When defect chalcopyrite ZnAl2Se4 (-2% uniaxial strain along [001]) is calculated with PBE, the conduction-band effective mass is 0.19 m₀.
We ran PBE+D3(BJ) on the silver tin fluoride AgSnF6 in No. 2 (remark: doubtful: it includes the strain energy of another functional's geometry) and found that its E_form is -1.93 eV per atom.
When the strontium zirconium niobium oxide Sr2ZrNbO6 in No. 123 (at 4 GPa) is calculated with PBE, the calculated energy gap is 0.00 eV.
We ran PBE0 on TiSiC2 in P3m1 (+2% biaxial strain in the (0001) plane, other dimensions held) and found that its calculated energy gap is 2.40 eV.
We ran r²SCAN on Al4P3As in R3m and found that its directionally averaged hole effective mass (harmonic mean) is 0.361 m₀.
We ran r²SCAN on galena (PbS) in No. 225 (-1.2% uniaxial strain along [001]) and found that its calculated direct band gap is 0.631 eV. As measured, unstrained PbS (rocksalt, Fm-3m) has a smallest direct gap of 0.41 eV (300 K).
We ran PET-MAD-S 1.6 (machine-learned potential) on Pt10In2CS in No. 47 (at 1.5 GPa) (remark: doubtful: it relaxed to a cell whose proportions differ from the given one's by over 8%) and found that its cell volume per atom is 15.2 Å³ per atom.
When CuAu-I ordered GaInAs2 in P-4m2 is calculated with PET-OMat-S (machine-learned potential) (remark: without LO-TO splitting), the top zone-centre optical mode is 229 1/cm.
When Mg2Cd2ZnHgTe6 in No. 1 is calculated with PBE+D3, the conduction-band effective mass is 0.09 m₀.
When a sheet of C (-1.5% biaxial strain in its plane) is calculated with LDA (remark: doubtful), the electron work function is 4.36 eV.
We ran PBEsol on a two-dimensional crystal of bismuth chloride BiCl3 and found that its valence band maximum below the vacuum level is 7.70 eV.
When pyrochlore Lu2Zr2O7 in Fd-3m is calculated with PBEsol, the ε_s is 68.9.
When epsilon-Fe3N (-2% biaxial strain in the (11-20) plane) is calculated with PBEsol, the out-of-plane strain normal to (11-20) is 1.899 %.
We ran MACE-MPA-0 (machine-learned potential) on the Mn-Co-Pd compound Mn5Co4Pd in No. 83 and found that its cell volume per atom is 12.6 Å³ per atom.
When Pd2GeSi in No. 51 is calculated with PBE, the ρ is 8.499 g/cm^3, the mean nearest-neighbor separation is 2.556 Å, the a-axis lattice constant is 4.887 Å, the lattice parameter b is 4.888 Å, the lattice parameter c is 5.129 Å and the mean bond length between the Pd site and its 6 nearest neighbours is 2.587 Å.
When the strontium cadmium fluoride SrCdF4 in No. 129 is calculated with GLLB-SC, the conduction-band effective mass is 0.75 m₀.
We ran PBEsol on the cadmium titanium tin oxide Cd2TiSnO6 in No. 146 (+1% biaxial strain in the (0001) plane) and found that its total energy per atom referenced to zero strain is 2.124 meV/atom and its average in-plane stress (σ_xx + σ_yy)/2 (tensile > 0) is 3.035 GPa.
We ran PBE on the tungsten vanadium oxide WVO4 in No. 14 (+0.8% biaxial strain in the (010) plane) and found that its a-axis lattice constant is 5.614 Å, its lattice parameter b is 4.688 Å, its lattice parameter c is 5.655 Å, its ρ is 7.454 g/cm^3, its mean nearest-neighbor separation is 1.969 Å and its minimum distance from W to its nearest neighbors is 1.948 Å.
We ran LDA on CsSb2Se4 in No. 2 and found that its conduction-band effective mass is 0.53 m₀.
When a two-dimensional crystal of VSSe is calculated with PBE, the valence band maximum below the vacuum level is 5.73 eV.
We ran MACE-MPA-0 (machine-learned potential) on CsLiTa2O6 in Amm2 (remark: without LO-TO splitting) and found that its top zone-centre optical mode is 836 1/cm.
We ran PBE+D3(BJ) on Sn4S3Se5 in No. 8 (Cm order with 50% unlike pairs) and found that its cell volume per atom is 24.5 Å³ per atom.
When In2NAs in No. 115 is calculated with PET-MAD-S 1.6 (machine-learned potential), the cell volume per atom is 21.2 Å³ per atom.
We ran PBE+D3(BJ) on MgAl4 in R-3m and found that its density of states within about 0.2 eV of the Fermi energy is 0.423 states/eV per atom.
We ran PBEsol on the magnesium zinc selenide Mg7ZnSe8 in No. 65 and found that its min. optical phonon freq. at Γ (imag. as negative) is 58.83 1/cm.
We ran PBE on the cadmium zinc fluoride CdZnF4 in No. 88 and found that its calculated energy gap is 3.30 eV.
We ran LDA on a two-dimensional crystal of ZrSSe and found that its CBM depth below vacuum is 5.45 eV.
When Zr2CN in No. 123 is calculated with MACE-MPA-0 (machine-learned potential), the isotropic shear modulus μ (Hill approximation) is 179.7 GPa, the Hill Young's modulus E_H is 437.0 GPa, the elastic stiffness coefficient c11 is 496.3 GPa, the elastic stiffness coefficient c12 is 152.0 GPa, the elastic stiffness coefficient c13 is 121.9 GPa and the elastic stiffness coefficient c33 is 520.5 GPa.
When GaAl2BN4 in No. 6 (at 12 GPa) is calculated with HSE06@PBE, the calculated direct band gap is 4.931 eV.
We ran SCAN on the indium aluminum oxide InAlO3 in No. 155 (remark: doubtful: it includes the strain energy of another functional's geometry) and found that its E_form is -2.53 eV per atom.
When Cd2Hg2STe3 in No. 6 (+1.2% biaxial strain in the (100) plane) is calculated with PBE+D3(BJ), the total energy per atom referenced to zero strain is 0.939 meV/atom and the average in-plane stress (σ_xx + σ_yy)/2 (tensile > 0) is 0.402 GPa.
We ran r²SCAN on YNi4B in P6/mmm (+3.6% biaxial strain in the (10-10) plane) and found that its density of states within about 0.4 eV of the Fermi energy is 0.593 states/eV per atom, its total energy per atom referenced to zero strain is 29.25 meV/atom and its average in-plane stress (σ_xx + σ_yy)/2 (tensile > 0) is 10.04 GPa.